We ran HSEsol on CdIn2GeAs4 in I-42m and found that its computed E_g^dir is 0.289 eV. We ran r2SCAN+D3(BJ) on a 2D sheet of La2GeI2 in R-3m (thickness 1 layer) and found that its E_vac − E_CBM is 4.41 eV. We ran r2SCAN+rVV10 on CsRb3Cd2Sn2 in Pm and found that its computed largest energy gap near the Fermi level is 0.377 eV and its computed gap between the highest occupied and lowest unoccupied levels is 0.377 eV. When the (110) surface of TaW4Ir5 in P4/mmm (3.9 Å film) is calculated with r2SCAN+rVV10, the computed electronic band gap is 0.00 eV. We ran LDA on a (100)-oriented film of SrPd2Si2 (t ≈ 8 Å, outermost Pd atoms replaced with Pt) and found that its WF is 4.06 eV. We ran r2SCAN on Ir-site Co in Ba3Ir4Ge4 in I-42m (1 in every 12 substituted) and found that its cell length a is 7.850 Å, its lattice constant c is 7.850 Å, its mean dopant–neighbour distance over the 7 closest atoms is 2.613 Å and its ΔV/V (per-atom volumes) is -0.561 %. When a CaFeSn3(100) slab in I4mm (film thickness 4.7 Å) is calculated with SCAN+rVV10, the computed electronic band gap is 0.00 eV. When a 2D sheet of MgBrAt in C2/m (2 layers thick) is calculated with r2SCAN+D3(BJ), the E_vac − E_CBM is 2.49 eV. We ran PBEsol on Au substituting for Cu in KH3Cu2S2O10 in C2/m (1 in 4) and found that its largest atomic spin magnetic moment is 0.515 Bohr magnetons. When Nb2CuAl3 in P63/mmc is calculated with optB88-vdW, the K_0 is 147 GPa. We ran PBEsol on the (110) surface of TiTa2Nb2 in C2/m (13.0 Å film) and found that its WF is 4.11 eV. When LaCu2Sb2 in Cmme is calculated with r2SCAN, the density of states N(E) averaged over approximately E_F ± 0.4 eV is 0.272 states/eV per atom.